PBEsol on HSE06 geometries run on β-Ga2O3 in C2/m, Ca on Ga's site next to a vacancy of O, charge +2, spin 1/2, on the Ga site with 4 O at a mean 1.84 Å and the O site with 3 Ga at a mean 1.91 Å, about C1 symmetry, nucleus: Ga with 4 O at 1.82 to 1.85 Å, 3.33 Å from the atom with the most spin (remark: the isotropic part lacks core polarization) finished: isotropic hyperfine parameter a(⁶⁹Ga) = -21.6 MHz, anisotropic part (A∥ − a_iso)/2 of the ⁶⁹Ga hyperfine interaction = 0.69 MHz
DD-PBE0 on HSE06 geometries run on zinc-blende GaP in F-43m, O on P's site next to Si on Ga's site, charge +1, spin 1/2, about Cs symmetry, nucleus: Ga with 4 P at 2.36 to 2.37 Å, 3.78 Å from the atom with the most spin, mean of 2 alike (remark: this charge is never the stable one; the isotropic part lacks core polarization) finished: isotropic hyperfine parameter a(⁶⁹Ga) = 72.8 MHz, anisotropic part (A∥ − a_iso)/2 of the ⁶⁹Ga hyperfine interaction = 3.55 MHz
PBEsol on HSE06 geometries run on wurtzite gallium mononitride, complex of a Mn-on-Ga substitution and a Sc-on-Ga substitution, charge +1, spin 3/2, about Cs symmetry, nucleus: Ga with 4 N at 1.93 to 2.01 Å, 3.2 Å from the atom with the most spin, mean of 2 alike (remark: the isotropic part lacks core polarization) finished: isotropic hyperfine parameter a(⁶⁹Ga) = 20.8 MHz, anisotropic part (A∥ − a_iso)/2 of the ⁶⁹Ga hyperfine interaction = 1.27 MHz
r²SCAN on HSE06 geometries run on zinc-blende GaAs in F-43m, O on As's site next to Si on Ga's site, charge -1, spin 1/2, about Cs symmetry, nucleus: Ga with 4 As at 2.44 to 2.46 Å, 4.37 Å from the atom with the most spin, mean of 2 alike (remark: this charge is never the stable one; the isotropic part lacks core polarization; in a test radical the isotropic part was over 25% off the all-electron value) finished: isotropic hyperfine parameter a(⁶⁹Ga) = 81.9 MHz, anisotropic part (A∥ − a_iso)/2 of the ⁶⁹Ga hyperfine interaction = 2.53 MHz
HSE06 run on indium gallium zinc oxide in P2/m, complex of antisite Ga on the Zn sublattice and a Li-on-Zn substitution, Ga and Zn ordered in rows, charge +1, spin 1/2, about C1 symmetry, nucleus: Ga with 5 O at 1.87 to 2.15 Å, part of the defect, 4.14 Å from the atom with the most spin (remark: the isotropic part lacks core polarization) finished: isotropic hyperfine parameter a(⁶⁹Ga) = -2.59 MHz, anisotropic part (A∥ − a_iso)/2 of the ⁶⁹Ga hyperfine interaction = 0.23 MHz